{"formula": "MgP2O6", "sg": "P-31m", "case": "on the lattice of MgAs2O6", "xc": "HSE06", "calculated Eg [eV]": 5.68}
{"formula": "Ti4TaPd3", "sg": "P4/mmm", "xc": "WC", "near-Fermi-level density of states (DOS, window half-width ≈ 0.2 eV) [states/eV per atom]": 1.157}
{"formula": "Rb3K3OS2", "sg": "Fmm2", "xc": "DD-RSH-CAM", "calculated lowest direct band-gap energy E_dir [eV]": 3.552}
{"formula": "TiNbGeC", "sg": "P-6m2", "xc": "LDA (VWN)", "calculated Eg [eV]": 0.00}
{"formula": "MgPbSn2S3Se", "sg": "Pm", "xc": "PET-OMAD-S (machine-learned potential)", "mean atomic volume [Å³/atom]": 23.6}
{"formula": "hexagonal cadmium(II) selenide", "case": "ε_[11-20] = +1.5%, uniaxial", "xc": "r2SCAN", "average lateral strain [%]": -0.553}
{"formula": "calcium dioxide", "sg": "C2/c", "experiment": "CaO2 (CaC2 type, I4/mmm): formation enthalpy = -157.5 kcal/mol (298 K)", "xc": "MACE-MPA-0 (machine-learned potential)", "ΔEf [eV atom⁻¹]": -2.12}
{"formula": "TiRuZnSn", "sg": "I-4m2", "xc": "PET-OMAD-S (machine-learned potential)", "mean atomic volume [Å³/atom]": 15.6}
{"formula": "TaRuO4", "sg": "Cmmm", "xc": "HSE06", "mean atomic volume [Å³/atom]": 11.3}
{"formula": "VTaCSe2", "sg": "P3m1", "case": "+1.5% isotropic strain within the (11-20) plane", "xc": "PBEsol+DMFT", "calculated Eg [eV]": 0.00}
{"formula": "α-Ti", "sg": "P63/mmc", "case": "+1.8% shear strain between [0001] and [11-20]", "xc": "GFN1-xTB (tight binding)", "total energy per atom referenced to zero strain [meV/atom]": 0.855, "τ [GPa]": 0.838}
{"formula": "Fe6AlGaGe4", "sg": "Immm", "xc": "r2SCAN", "mean atomic volume [Å³/atom]": 14.6}
{"formula": "Cd2Zn3S2Te3", "sg": "R3m", "case": "+0.8% isotropic strain within the (0001) plane", "xc": "HSE06", "remark": "without LO-TO splitting", "maximum zone-center phonon frequency (no LO-TO splitting) [cm⁻¹]": 311}
{"formula": "SrCuPtSn2", "sg": "I-4m2", "xc": "optPBE-vdW", "ΔEf [eV atom⁻¹]": -0.51}
{"formula": "Ni2S", "sg": "Cmcm", "case": "cell parameters taken from Ni2Se", "xc": "HSE06", "calculated Eg [eV]": 0.00}
{"formula": "VNb4N5", "sg": "P-6m2", "xc": "mBEEF", "ΔEf [eV atom⁻¹]": -1.18}
{"formula": "TaSiP", "sg": "P4/nmm", "xc": "rev-vdW-DF2", "near-Fermi-level density of states (DOS, window half-width ≈ 0.2 eV) [states/eV per atom]": 0.234, "Hill-averaged shear modulus GH [GPa]": 114.8, "modulus of elasticity (Hill average) [GPa]": 283.2, "elastic tensor component C11 [GPa]": 317.6, "elastic tensor component C12 [GPa]": 102.5, "elastic tensor component C13 [GPa]": 87.29}
{"formula": "SrMg4Sc", "sg": "F-43m", "case": "ε_[110] = +1.6%, uniaxial", "xc": "WC", "near-Fermi-level density of states (DOS, window half-width ≈ 0.2 eV) [states/eV per atom]": 0.867, "total energy per atom referenced to zero strain [meV/atom]": 1.274, "applied uniaxial stress (σ > 0 for tension) [GPa]": 0.897}
{"formula": "Hf3TaPt8", "sg": "Immm", "xc": "PBEsol", "bulk modulus B [GPa]": 228}
{"formula": "Na2CdZnF6", "sg": "Fm-3m", "xc": "GW (G0W0 from PBE)", "calculated lowest direct band-gap energy E_dir [eV]": 6.038}
{"formula": "Mg4Se3Te", "sg": "Cm", "case": "-1% uniaxial strain along [010]", "xc": "r2SCAN", "a [Å]": 15.85, "cell parameter along the b axis [Å]": 4.271, "c-axis length [Å]": 7.488, "mass per unit volume [g/cc]": 3.429, "mean nearest-neighbor separation [Å]": 2.600, "minimum first-shell distance around Mg [Å]": 2.567}
{"formula": "Ti4C3", "sg": "Cmmm", "xc": "r2SCAN+SOC", "near-Fermi-level density of states (DOS, window half-width ≈ 0.2 eV) [states/eV per atom]": 0.444}
{"formula": "KTlI2", "sg": "R3m", "xc": "RS-DDH+SOC", "calculated Eg [eV]": 4.08}
{"formula": "Sc2InN3", "sg": "I4/mmm", "case": "+1.5% isotropic strain within the (001) plane", "xc": "PBEsol", "calculated Eg [eV]": 0.52}
{"formula": "BeZnTe2", "sg": "I-42d", "xc": "PBEsol", "total (electronic + ionic) dielectric constant": 10.1}
{"formula": "NiNbVO6", "sg": "P1", "xc": "r2SCAN", "bulk modulus B [GPa]": 108}
{"formula": "Y2HfP3", "sg": "P-3m1", "xc": "r2SCAN", "bulk resistivity at room temperature [μΩ-cm]": 22.2}
{"formula": "Na2SiN2", "sg": "C2/m", "xc": "HSE06", "calculated Eg [eV]": 1.12}
{"formula": "Ba2AuAs", "sg": "Fm-3m", "xc": "r2SCAN", "mean atomic volume [Å³/atom]": 31.8}
{"formula": "Pb5C4Ge", "sg": "Cm", "xc": "r2SCAN", "near-Fermi-level density of states (DOS, window half-width ≈ 0.2 eV) [states/eV per atom]": 0.103}
{"formula": "BaAl2H2", "sg": "P-3m1", "case": "on the lattice of BaGa2H2", "xc": "r2SCAN", "calculated Eg [eV]": 0.00}
{"formula": "Rh3Au", "sg": "Pm-3m", "xc": "LDA+SOC", "near-Fermi-level density of states (DOS, window half-width ≈ 0.4 eV) [states/eV per atom]": 1.702, "maximum site-projected spin moment [Bohr magnetons]": 0.000}